Computed values

Formula	Symmetry	Case	Theory	Remark	Result	experiment
Ni4Zn	I4/m	(101) surface, 8.9 Å film	PBEsol	-	work function 4.55 eV	-
Pd₅S₂ (001)	No. 15	d_slab = 10.7 Å	HSE06	-	work function 5.29 eV	-
spinel ZnGa2O4	Fd-3m	Be substituting for Zn, 1 in 4	HSE06	doubtful: it includes the strain energy of another functional's geometry	substitution energy -1.24 eV	-
niggliite (PtSn)	-	point defect Zr_Sn, 1 in every 16 substituted	PBEsol	-	substitution energy -0.63 eV	-
La₆IrCo (101̄0)	No. 148	d_slab = 5.9 Å	PBEsol	-	surface energy 0.54 J/m2	-
BaSrPd₂P₂ (112̄0)	No. 164	d_slab = 6.2 Å	HISS	-	density of states within about 0.2 eV of the Fermi level 0.410 states/eV per atom	-
Zn₂SSe	No. 122	-	PBEsol	-	density 4.836 g/cm³; mean distance to the nearest neighbour 2.354 Å; lattice constant a 5.498 Å; lattice constant c 10.99 Å; mean distance from Zn to its 4 nearest neighbours 2.381 Å	-
La₃YAu₄Ge₄	No. 12	-	HSE06	doubtful: it includes the strain energy of another functional's geometry	formation energy -0.94 eV/atom	-
Sc2In2S	R-3m	(11-20) surface, 7.0 Å film	HSE06	-	theoretical band gap 0.00 eV	-
CuInSn₂	No. 123	-	PET-OMat-S (machine-learned potential)	-	formation energy 0.05 eV/atom	-
InSbTe₂	No. 123	point defect Sb_In (q = 0), calculated in a cell of 32 atoms	HSE06	-	theoretical gap between filled and empty levels 0.000 eV	-
YSc₅Rh₃Pd₃	No. 44	-	r²SCAN+D3(BJ)	doubtful: it includes the strain energy of another functional's geometry	formation energy -0.97 eV/atom	-
Sc₂N (112̄0)	No. 186	d_slab = 8.0 Å	r2SCAN	-	work function 3.10 eV	-
HgCd₃Te₄	No. 8	-	PBEsol	-	lattice constant a 7.955 Å; lattice constant b 4.603 Å; lattice constant c 15.23 Å; density 6.341 g/cm³; mean distance to the nearest neighbour 2.812 Å; mean distance from Cd to its 4 nearest neighbours 2.813 Å	-
wurtzite-kesterite Cu₂ZnSiS₄	-	point defect Bi_Si, 1 in every 4 substituted	HSE06	-	theoretical widest gap near the Fermi level 1.925 eV; theoretical gap between filled and empty levels 0.615 eV; net spin moment of the cell 1 μB; largest spin moment on one atom 0.158 μB	undoped Cu2ZnSiS4 (phase not stated): optical gap = 3.25 eV (300 K, unpolarized light, optical absorption)
HfTiIr₄Zn₂	No. 123	point defect V_Zn (q = 0) (site 1 of 2), 32-atom host supercell, chemical potentials taken from the elemental phases	PBEsol	-	formation energy 2.28 eV	-
CaFeNiSi2	I-4m2	-	PBEsol	-	formation energy -0.62 eV/atom	-
Ti6GaSi	P-6m2	neutral Ti vacancy (site 2 of 2), 24-atom cell	optB88-vdW	-	density of states within about 0.4 eV of the Fermi level 1.112 states/eV per atom	-
CoPt₃Cu₂ (110)	No. 25	d_slab = 6.5 Å	r2SCAN	-	net magnetic moment 0.53 μB/atom	-
Pd₆AuAg	No. 123	-	HSE06	-	density of states within about 0.4 eV of the Fermi level 0.753 states/eV per atom	-
Co₆BSi₂	No. 189	-	SevenNet-0 (machine-learned potential)	doubtful: it relaxed to a cell whose proportions differ from the given one's by over 8%	volume 10.2 Å³/atom	-
Sc5RhIn4	P4/mmm	(101) surface, 12.5 Å film	r2SCAN	doubtful	density of states within about 0.2 eV of the Fermi level 0.601 states/eV per atom; spin polarisation near the Fermi level 3.41 %; largest spin moment on one atom 0.573 μB	-
Sc₂Pd₂Ag (100)	No. 127	d_slab = 11.0 Å	HISS	doubtful: it includes the strain energy of another functional's geometry	surface energy 1.43 J/m2	-
BaRh₂Sb (101̄0)	No. 166	d_slab = 3.9 Å	EV93	doubtful: the average over energy may be far from the value at the Fermi level itself, and can even change the other way	density of states within about 0.2 eV of the Fermi level 0.544 states/eV per atom	-
CuIrS₂ (112̄0)	No. 166	d_slab = 10.7 Å	r²SCAN+SOC	-	ionization energy 5.29 eV	-
IrPt₇	No. 225	point defect Ir_Pt (q = 0) (next to 2 Ir and 10 Pt), calculated in a cell of 32 atoms	PBEsol	-	density of states within about 0.4 eV of the Fermi level 1.457 states/eV per atom	-
Ti₂Ag₃ (110)	No. 129	d_slab = 4.7 Å	r2SCAN	-	surface energy 1.32 J/m2	-
chalcopyrite CdSnSb₂ (110)	-	d_slab = 9.2 Å	HSE06	-	theoretical band gap 0.71 eV	-
NaUO₄	No. 166	point defect V_O (q = 0) (4-fold site), calculated in a cell of 24 atoms	PBEsol	-	net spin moment of the cell 1.976 μB; largest spin moment on one atom 0.242 μB	-
Ta₂WTiC₄ (100)	No. 119	d_slab = 11.0 Å	r2SCAN	-	surface energy 1.56 J/m2	-
RbTlS₂O₈	No. 155	point defect Te_S, 1 in every 8 substituted	HSE06	-	theoretical widest gap near the Fermi level 3.647 eV; theoretical gap between filled and empty levels 3.647 eV	-
Rh₇Co₂	No. 162	point defect V_Rh (q = 0) (next to 2 Co and 10 Rh), calculated in a cell of 27 atoms	HSE06	not the ground state	density of states within about 0.4 eV of the Fermi level 0.701 states/eV per atom; spin polarisation near the Fermi level -22.34 %; net spin moment of the cell 31.96 μB; largest spin moment on one atom 2.431 μB	-